Crystal  Space group  System  Functional  Remark  Energy of formation [eV]
MgZnO2  R-3m  neutral Zn on the Mg site (Zn_Mg), under -1.6% of biaxial strain in the (0001) plane ({111} on the underlying cubic axes), 28-atom cell, from the pure elements  MACE-MPA-0 (machine-learned potential)  -  2.82
GeSb2Te4  R-3m  neutral Ge vacancy (V_Ge), 28-atom cell, from the pure elements  DFT-PBEsol  doubtful  0.63
TaNb2P3  P-6m2  neutral P vacancy (V_P) (next to 3 Nb and 3 Ta), 24-atom cell, from the pure elements  LAK  doubtful: it includes the strain energy of another functional's geometry  4.03
GaSb  P3m1  neutral Ga vacancy (V_Ga), 36-atom cell, Sb-rich  DFT-PBEsol  doubtful  1.60
HfSi5N8  I-4  neutral Si vacancy (V_Si) (site 1 of 2), 28-atom cell, from the pure elements  DFT-PBEsol  doubtful  7.94
Y2AlSi2  C2/m  neutral Al vacancy (V_Al), under +1.5% of biaxial strain in the (001) plane, 35-atom cell, from the pure elements  DFT (r2SCAN)  doubtful: it includes the strain energy of another functional's geometry  1.94
Li3NbS2Te2  Cmm2  neutral S on the Te site (S_Te), 32-atom cell, from the pure elements  DFT-PBEsol  -  -1.17
Ga3AlAs4  Amm2  neutral As on the Al site (As_Al), 32-atom cell, from the pure elements  DFT-PBE  doubtful: it includes the strain energy of another functional's geometry  2.40
Sb4SeTe5  P-1  neutral Te vacancy (site 2 of 3), 30-atom cell, from the pure elements  PBE+D3  doubtful: it includes the strain energy of another functional's geometry  1.28
ZrTi2SnTe8  P2/m  neutral Te-on-Ti antisite, 24-atom cell, from the pure elements  PET-OMAD-S (machine-learned potential)  doubtful: it includes the strain energy of another functional's geometry  2.56
Mg2Cd2ZnTe5  Cm  neutral Cd vacancy (V_Cd) (site 1 of 2), 30-atom cell, from the pure elements  PET-OMat-S (machine-learned potential)  -  2.62
monoclinic ZrO2  P21/c  neutral interstitial Li (Li_i), 24-atom cell, Zr-rich  DFT-PBEsol  -  0.77